Calculated properties

We ran r²SCAN on Pd7Au5 (space group C2/m) and found that its real part ε1 of the complex permittivity for 633 nm light is -8.2 and its ε2 at 633 nm is 19. When B₂Mn₂Rh₅Si (space group P4/mbm) is calculated with r²SCAN, the Vzz(Mn) is -2.13 ×10²¹ V/m², the asymmetry parameter η of the Mn EFG tensor is 0.60, the magnitude of the Mn quadrupole coupling constant is 17.0 MHz, the max. NQR freq. (Mn) is 4.80 MHz, the Vzz(Si) is 3.21 ×10²¹ V/m² and the asymmetry parameter η of the Si EFG tensor is 0.00. We ran r²SCAN on AlNi₆Pd (space group P4/mmm) and found that its Vzz(Pd) is -1.87 ×10²¹ V/m², its asymmetry parameter η of the Pd EFG tensor is 0.00, its magnitude of the Pd quadrupole coupling constant is 29.8 MHz, its max. NQR freq. (Pd) is 8.95 MHz, its Vzz(Al) is -0.33 ×10²¹ V/m² and its asymmetry parameter η of the Al EFG tensor is 0.00. We ran r2SCAN+rVV10 on Hg3UTe2Cl6 (space group P21/c) and found that its C11 is 26.6 GPa, its C12 is 17.4 GPa, its C13 is 14.2 GPa, its C22 is 30.5 GPa, its C23 is 13.4 GPa and its C33 is 35.6 GPa. We ran r2SCAN+U on Fe2O(CO3)2 (space group P21/c) and found that its formation enthalpy is -1.48 eV per atom. When the 119Sn Mössbauer spectrum of Tl2PuSnS4 (space group P2/m) is calculated with r2SCAN+rVV10, the isomeric shift of Sn referred to CaSnO₃ or SnO₂ is 3.50 mm/s, the electric quadrupole splitting at the tin nucleus is 0.11 mm/s, the Vzz(Sn) is -1.22 ×10²¹ V/m² and the asymmetry parameter η of the Sn EFG tensor is 0.69. We ran HSE on CuO₄RuZn (space group Imma) and found that its theoretical band-gap energy is 1.07 eV. We ran r2SCAN+rVV10 on C₆H₅F₃N₂OS (space group Pnma) and found that its formation enthalpy is -0.56 eV per atom. When C₁₆H₂₈N₁₀O₁₀Zn (space group P1̄) is calculated with r2SCAN+rVV10, the volume per atom is 8.8 Å^3/atom. We ran r²SCAN on Na2AgF4 (space group P21/c) and found that its hole effective mass mh* at 29° to the [101] axis is 9.3 mₑ. When Ge(PO4)(OH) (space group P21/c) is calculated with r²SCAN, the valence-band separation Ev1 − Ev2 is 0.00 eV. We ran r²SCAN on NaO₅PaTi (space group C2/c) and found that its r²SCAN bandgap excluding SOC is 3.83 eV.